Calculated properties

Calculations on Hg replacing Zn (site 1 of 5) in MgZn5SeTe5 [P1, triclinic] (1 out of 10) with HSE06 (remark: doubtful: it includes the strain energy of another functional's geometry) yield a ΔE_sub of 0.80 eV.